* tetragonal LuBiO4 (P4/nbm): HSE06+D3 volume 12.3 Å³ per atom
* CsNbTeO6 (P312), (10-12) surface: r2SCAN meta-GGA surface energy 0.45 J/m²